{"compound": "chalcopyrite-type LiPN2", "system": "ε_biax = -1.5% in the (001) plane, all other strains zero", "method": "optB88-vdW", "direction-averaged hole mass m_h (harmonic mean) [m₀]": 1.317, "strain energy [meV/atom]": 4.259, "direction-averaged in-plane stress σ_ip (positive for tension) [GPa]": -4.723}
{"compound": "AlYO3", "space_group": "P3m1, trigonal", "method": "WC", "direction-averaged hole mass m_h (harmonic mean) [m₀]": 1.293}
{"compound": "Hf2Zr3O10", "space_group": "R-3m, rhombohedral", "system": "ε_biax = +3% in the (0001) plane, all other strains zero", "method": "PBEsol", "direction-averaged hole mass m_h (harmonic mean) [m₀]": 0.714, "strain energy [meV/atom]": 30.65, "direction-averaged in-plane stress σ_ip (positive for tension) [GPa]": 14.68}
{"compound": "HfMoO5", "space_group": "Cm, monoclinic", "system": "Cm site ordering, fraction of unlike pairs = 71%", "method": "WC", "remark": "doubtful", "direction-averaged hole mass m_h (harmonic mean) [m₀]": 2.547}